Simulation summary

Calculations on CdSnO₃ (C2/m) (-3% biaxial strain parallel to (001), zero out-of-plane strain) with PBE (remark: doubtful) yield a hole effective mass mh* harmonically averaged over directions of 4.503 mₑ.